DFT results

We ran transition-state theory on HSE06-D3(BJ)//r²SCAN+rVV10 on the reaction Ru(tmm)(CO)3 → Ru(tmm)(CO)2* + CO (Ru(tmm)(CO)3 = tricarbonyl(trimethylenemethane)ruthenium) at a full inhibitor layer of benzoic acid (bound by PhCOOH + NH2* → C7H5O2* + NH3; 4.3 per nm²) on a-Si3N4 with 4.3 NH2/nm² and 4.3 NH/nm² (1.16 nm² cell, gas at 10 Pa) (remark: not checked against measurements; from a constrained structure, not a true saddle; its edge-sharing tetrahedra may be unusually reactive; one patch of a glass that a learned potential made; the final products' energy is unknown; the slab has a lower form; with estimated vibrations) and found that its log10 of the net rate per site in s⁻¹, ignoring competing reactions (150 °C) is -60.8, its log10 of the net rate per site in s⁻¹, ignoring competing reactions (250 °C) is -49.2 and its log10 of the net rate per site in s⁻¹, ignoring competing reactions (350 °C) is -41.3.
When the reaction O-[C3H9Si]* + Hf(NMe2)4 → O-Hf(NMe2)3* + [C3H9Si]NMe2 (Hf(NMe2)4 = tetrakis(dimethylamido)hafnium) at a full inhibitor layer of (dimethylamino)trimethylsilane (bound by SiMe3(NMe2) + H* → SiC3H9* + C2H7N; 3.4 per nm²) on amorphous InGaZnO4 with 6.9 OH/nm² (1.16 nm² cell) is calculated with HSE06-D3(BJ)//r²SCAN+rVV10 (remark: not checked against measurements; from a constrained structure, not a true saddle; one patch of a glass that a learned potential made; the slab has a lower form), the transition-state energy (relative to the separated reactants) is 2.28 eV and the activation barrier (from the adsorbed state) is 2.96 eV.
When gaseous IrOCl (name: chlorooxoiridium) is calculated with binary-encounter-Bethe (BEB) theory on Hartree-Fock orbitals with an ωB97M-V threshold (remark: not checked against measurements; Hartree-Fock's electronic state may differ from DFT's), the total electron-impact ionization cross section at 12 eV is 0.199 Å², the total electron-impact ionization cross section at 15 eV is 0.843 Å², the total electron-impact ionization cross section at 20 eV is 2.76 Å², the total electron-impact ionization cross section at 30 eV is 5.59 Å², the total electron-impact ionization cross section at 50 eV is 8.07 Å² and the total electron-impact ionization cross section at 70 eV is 8.74 Å².
When GaN (space group P6_3mc) doped with 6.1×10²⁰ cm⁻³ of Si replacing 1.39% of the N atoms (periodic array of neutral dopants, at the undoped r2SCAN lattice, no spin-orbit coupling) is calculated with TASK on r²SCAN geometries (remark: not checked against measurements), the share of the conduction band edge on Si is 0.4 % and the spin splitting of the conduction band edge (minority minus majority) is 0.009 eV.